First-principles data

Within PBE, the tetragonal platinum monosulfide(101) surface (t_film = 12.1 Å) (remark: doubtful: it includes the strain energy of another functional's geometry) is found to have a specific surface energy of 0.80 J m⁻². Within PBEsol, the tetragonal ordered K₀.₈Na₀.₂Cl(001) surface (space group I4/m) (t_film = 6.1 Å) is found to have a specific surface energy of 0.12 J m⁻². the orthorhombic ruthenium diboride(100) surface (t_film = 5.7 Å) was studied in PET-OMAD-S (machine-learned potential), where its specific surface energy equals 2.76 J m⁻². Within PET-OMat-S (machine-learned potential), the (110) surface of BaCa (space group Pm-3m) (9.8 Å film) is found to have a specific surface energy of 0.25 J m⁻². the cubic ZrPtSi(110) surface (space group F4̄3m) (t_film = 6.4 Å) was studied in PBEsol, where its specific surface energy equals 2.19 J m⁻². Within BLYP+D3(BJ), the (001) surface of SnS2 (space group Fd-3m) (10.6 Å film) (remark: doubtful: it includes the strain energy of another functional's geometry) is found to have a specific surface energy of 0.60 J m⁻². Within PET-OMat-S (machine-learned potential), the (0001) surface of β-Sn3N4 (space group P63/m) (8.6 Å film) (remark: doubtful: the cell's symmetry or starting geometry may have kept it from a lower structure) is found to have a specific surface energy of 1.52 J m⁻². the trigonal AlGa₂As₃(112̄0) surface (space group P3m1) (t_film = 6.0 Å) was studied in r2SCAN, where its specific surface energy equals 0.81 J m⁻². Within MACE-MPA-0 (machine-learned potential), the trigonal copper iron selenide(112̄0) surface (space group P3m1) (t_film = 5.9 Å) is found to have a specific surface energy of 0.17 J m⁻². the tetragonal WGeSi(100) surface (space group I4mm) (t_film = 8.2 Å) was studied in optB86b-vdW (remark: doubtful: it includes the strain energy of another functional's geometry), where its specific surface energy equals 2.53 J m⁻². Within PBE, the cubic NaBiSe₂(001) surface (space group Fd3̄m) (t_film = 15.1 Å) is found to have a specific surface energy of 0.22 J m⁻². the orthorhombic Ta₂NbGe₆(001) surface (space group C222) (t_film = 20.4 Å) was studied in r2SCAN (remark: doubtful: it includes the strain energy of another functional's geometry), where its specific surface energy equals 1.89 J m⁻². Within PBEsol, the (001) surface of Pt (space group Fm-3m) (13.7 Å film) is found to have a specific surface energy of 2.27 J m⁻². In the lab, Pt (Fm-3m) shows a mean surface energy of 2.28 J/m² (solid at melting point). Within PBE, the hexagonal NiCo₂SiGe(112̄0) surface (space group P6̄m2) (t_film = 7.6 Å) is found to have a specific surface energy of 1.62 J m⁻². Within PET-MAD-S 1.6 (machine-learned potential), the (101) surface of rutile MgF2 (space group P42/mnm) (7.7 Å film) is found to have a specific surface energy of 0.90 J m⁻². The (11-20) surface of Y2ScInN4 (space group R-3m) (5.1 Å film) was studied in PET-OMAD-S (machine-learned potential), where its specific surface energy equals 2.34 J m⁻². the orthorhombic Sc₃RuC₄(100) surface (space group Immm) (t_film = 4.9 Å) was studied in r2SCAN+D3(BJ)-ATM (remark: doubtful: it includes the strain energy of another functional's geometry), where its specific surface energy equals 2.57 J m⁻². Within PBE, the orthorhombic SnPb₂SiCGe₃(010) surface (space group Amm2) (t_film = 20.7 Å) (remark: doubtful: it includes the strain energy of another functional's geometry) is found to have a specific surface energy of 0.69 J m⁻². the rhombohedral ordered Ga₀.₅Al₀.₅P(112̄0) surface (space group R3m) (t_film = 5.8 Å) was studied in PET-OMat-S+D3(BJ) (machine-learned potential), where its specific surface energy equals 1.13 J m⁻². Within r2SCAN, the orthorhombic ordered PtGe₀.₅Si₀.₅(100) surface (space group Pmma) (t_film = 9.8 Å) (remark: doubtful: it includes the strain energy of another functional's geometry) is found to have a specific surface energy of 0.59 J m⁻². Within MACE-MPA-0 (machine-learned potential), the (100) surface of BaSrCuO3 (space group C2/m) (19.5 Å film) is found to have a specific surface energy of 0.43 J m⁻². Within PET-OMat-S (machine-learned potential), the tetragonal HfTiNbN₃(110) surface (space group I4mm) (t_film = 8.7 Å) is found to have a specific surface energy of 1.08 J m⁻². Within LDA, the (100) surface of NbAs2 (space group C2/m) (8.1 Å film) is found to have a specific surface energy of 1.73 J m⁻². the hexagonal ordered Hf₀.₅Zr₀.₅(112̄0) surface (space group P6̄m2) (t_film = 6.3 Å) was studied in PBE (remark: doubtful: it includes the strain energy of another functional's geometry), where its specific surface energy equals 1.90 J m⁻². the tetragonal NaYBi(100) surface (space group I4/mmm) (t_film = 9.6 Å) was studied in PET-OMAD-S (machine-learned potential), where its specific surface energy equals 0.59 J m⁻². The (110) surface of Fe2PtPd (space group Pmmm) (4.3 Å film) was studied in PBEsol, where its specific surface energy equals 1.99 J m⁻². The (11-20) surface of CdNiO2 (space group P3m1) (6.5 Å film) was studied in LDA, where its specific surface energy equals 0.68 J m⁻². the tetragonal HfTaB₂(110) surface (space group P4/mmm) (t_film = 9.3 Å) was studied in r2SCAN, where its specific surface energy equals 2.29 J m⁻². Within LDA, the monoclinic ordered AlAs₀.₅Sb₀.₅(010) surface (space group Cm) (t_film = 13.2 Å) (remark: doubtful: it includes the strain energy of another functional's geometry) is found to have a specific surface energy of 0.74 J m⁻². the trigonal ordered HgSe₀.₅Te₀.₅(112̄0) surface (space group P3m1) (t_film = 6.9 Å) was studied in PBE (remark: doubtful: the cell's symmetry or starting geometry may have kept it from a lower structure), where its specific surface energy equals 0.08 J m⁻². the rhombohedral ordered AlP₀.₅As₀.₅(112̄0) surface (space group R3m) (t_film = 3.9 Å) was studied in PBEsol, where its specific surface energy equals 0.73 J m⁻². the orthorhombic Nb₃TiO₈(010) surface (space group Cmmm) (t_film = 3.5 Å) was studied in PBE, where its specific surface energy equals 1.01 J m⁻².